Computed values

ordered Sc0.4In0.4Al0.2N (R3m, no. 160); PET-OMat-S (machine-learned potential); elastic constant C44: 101.9 GPa; VRH Poisson's ratio: 0.251
ordered AlAs0.5Sb0.5 (P3m1, no. 156); PET-OMAD-S (machine-learned potential); elastic constant C44: 25.73 GPa
TiSn3S4TeSe3 (R3m, no. 160); PET-OMat-S (machine-learned potential); elastic constant C44: 15.28 GPa; maximum zone-centre vibrational frequency of the computational cell: 310.7 cm^-1; mixing enthalpy with respect to R3m TiSn3S4Te4 and R3m TiSn3S4Se4: -1.191 meV per atom
CoSnO3 (cobalt metastannate) (R3c, no. 161); rigid-ion Morse (force field) (remark: not the ground state); elastic constant C44: 99.44 GPa; maximum zone-centre vibrational frequency of the computational cell: 789.9 cm^-1; VRH Poisson's ratio: 0.268; longitudinal sound speed in the polycrystalline material: 6.728 km/s; transverse acoustic velocity vT in polycrystalline form: 3.787 km/s; ΘD (elastic): 560.0 K
SrInAs (P3m1, no. 156); SevenNet-l3i5 (machine-learned potential); elastic constant C44: 13.74 GPa
TaMoN2 (P3m1, no. 156); PET-OMAD-S (machine-learned potential); elastic constant C44: 41.20 GPa; VRH Poisson's ratio: 0.400; longitudinal sound speed in the polycrystalline material: 5.599 km/s; transverse acoustic velocity vT in polycrystalline form: 2.287 km/s; ΘD (elastic): 334.5 K
ScIn2GaO6 (R3); SevenNet-0 (machine-learned potential); elastic constant C44: 56.71 GPa; maximum zone-centre vibrational frequency of the computational cell: 587.5 cm^-1; mixing enthalpy with respect to R3 ScIn3O6 and R3 ScGa3O6: 13.51 meV per atom; VRH Poisson's ratio: 0.335; longitudinal sound speed in the polycrystalline material: 6.370 km/s; transverse acoustic velocity vT in polycrystalline form: 3.175 km/s
ordered InGa0.5Al0.5O3 (R3, no. 146); SevenNet-l3i5 (machine-learned potential); elastic constant C44: 70.21 GPa; maximum zone-centre vibrational frequency of the computational cell: 638.3 cm^-1; mixing enthalpy with respect to R3 In3AlO6 and R3 Ga3AlO6: 4.639 meV per atom; VRH Poisson's ratio: 0.313; longitudinal sound speed in the polycrystalline material: 6.732 km/s; transverse acoustic velocity vT in polycrystalline form: 3.514 km/s
CuAu-ordered GaP0.5As0.5; r2SCAN; elastic constant C44: 66.15 GPa; VRH Poisson's ratio: 0.230; longitudinal sound speed in the polycrystalline material: 5.620 km/s; transverse acoustic velocity vT in polycrystalline form: 3.328 km/s; ΘD (elastic): 394.9 K
AuCuSn2 (P-3m1); PET-OMat-S (machine-learned potential); elastic constant C44: 31.29 GPa
ordered W0.25Mo0.75S2 (P-6m2, no. 187); SevenNet-0+D3(BJ) (machine-learned potential); elastic constant C44: 15.20 GPa
Ga4Al2N5P (P3m1, no. 156); PET-MAD-S 1.6 (machine-learned potential); elastic constant C44: 78.58 GPa; VRH Poisson's ratio: 0.277; empirically estimated Vickers hardness: 13.09 GPa
Ga2AlP2As (P3m1); PET-OMat-S (machine-learned potential); elastic constant C44: 40.23 GPa; VRH Poisson's ratio: 0.239; empirically estimated Vickers hardness: 6.836 GPa
RuIrGaAl (P4mm, no. 99); PET-OMat-S (machine-learned potential); elastic constant C44: 101.3 GPa; VRH Poisson's ratio: 0.289; longitudinal sound speed in the polycrystalline material: 5.451 km/s; transverse acoustic velocity vT in polycrystalline form: 2.971 km/s; ΘD (elastic): 411.5 K
Ti5Nb2C3N4 (R3m); MACE-MPA-0 (machine-learned potential); elastic constant C44: 191.6 GPa; VRH Poisson's ratio: 0.258
Hf4CN2 (I4/mmm); PET-OMat-S (machine-learned potential); elastic constant C44: 115.0 GPa; VRH Poisson's ratio: 0.256; longitudinal sound speed in the polycrystalline material: 5.314 km/s; transverse acoustic velocity vT in polycrystalline form: 3.042 km/s; ΘD (elastic): 421.4 K